Calculated properties

Crystal, Case, Functional, Remark, "log10 θ_mol,eq (fractional, non-reactive) at 250 °C"
clean Cu(111) surface, "tetrakis(ethylmethylamido)hafnium adsorbed on a full inhibitor layer of 3-hexyne (bound by hexyne → C6H9* + ½ H2; 2.7 per nm²), 1.48 nm² slab cell, gas phase at 10 Pa", transition-state theory on optB88-vdW//r²SCAN+rVV10, not checked against measurements; with estimated vibrations, -7.5